cinnabar-type mercury telluride / r2SCAN with spin-orbit coupling / αR (CBM, r2SCAN): 0.24 eV Å / uniaxial spin fraction at the CB edge (r2SCAN): 92 % / overall uniaxial spin fraction at the conduction band minimum in r²SCAN: 92 % / valley splitting Δv of the valence band edge at the r²SCAN level: 0.000 meV
silver telluride (P2₁2₁2₁) / r2SCAN with spin-orbit coupling / αR (CBM, r2SCAN): 1.61 eV Å / uniaxial spin fraction at the CB edge (r2SCAN): 88 % / overall uniaxial spin fraction at the conduction band minimum in r²SCAN: 86 % / valley splitting Δv of the valence band edge at the r²SCAN level: 0.000 meV
silver indium telluride (Pmc2₁) / r2SCAN with spin-orbit coupling / αR (CBM, r2SCAN): 0.36 eV Å / uniaxial spin fraction at the CB edge (r2SCAN): 89 % / overall uniaxial spin fraction at the conduction band minimum in r²SCAN: 89 % / valley splitting Δv of the valence band edge at the r²SCAN level: 0.000 meV
CsLiIn (I4̄2m) / r2SCAN with spin-orbit coupling / αR (CBM, r2SCAN): 0.18 eV Å / uniaxial spin fraction at the CB edge (r2SCAN): 52 % / overall uniaxial spin fraction at the conduction band minimum in r²SCAN: 50 % / valley splitting Δv of the valence band edge at the r²SCAN level: 0.000 meV
AgHgSbSe₂S (Cmc2₁) / r2SCAN with spin-orbit coupling / αR (CBM, r2SCAN): 0.68 eV Å / uniaxial spin fraction at the CB edge (r2SCAN): 99 % / overall uniaxial spin fraction at the conduction band minimum in r²SCAN: 98 % / valley splitting Δv of the valence band edge at the r²SCAN level: 0.000 meV
K₂TlBiCl₆ (Pc) / r2SCAN with spin-orbit coupling / αR (CBM, r2SCAN): 0.17 eV Å / uniaxial spin fraction at the CB edge (r2SCAN): 74 % / overall uniaxial spin fraction at the conduction band minimum in r²SCAN: 69 % / valley splitting Δv of the valence band edge at the r²SCAN level: 0.000 meV
bismuth telluroiodide (P3m1) / r2SCAN with spin-orbit coupling / αR (CBM, r2SCAN): 3.49 eV Å / uniaxial spin fraction at the CB edge (r2SCAN): 50 % / overall uniaxial spin fraction at the conduction band minimum in r²SCAN: 50 % / valley splitting Δv of the valence band edge at the r²SCAN level: 0.000 meV
Tl₃TaS₄ (I4̄3m) / r2SCAN with spin-orbit coupling / αR (CBM, r2SCAN): 0.00 eV Å / valley splitting Δv of the valence band edge at the r²SCAN level: 0.000 meV
IrPSe (Pca2₁) / r2SCAN with spin-orbit coupling / αR (CBM, r2SCAN): 0.18 eV Å / uniaxial spin fraction at the CB edge (r2SCAN): 55 % / overall uniaxial spin fraction at the conduction band minimum in r²SCAN: 55 % / valley splitting Δv of the valence band edge at the r²SCAN level: 0.000 meV
In2Te3 (Cc) / r2SCAN with spin-orbit coupling / αR (CBM, r2SCAN): 0.10 eV Å / uniaxial spin fraction at the CB edge (r2SCAN): 85 % / overall uniaxial spin fraction at the conduction band minimum in r²SCAN: 79 % / valley splitting Δv of the valence band edge at the r²SCAN level: 0.000 meV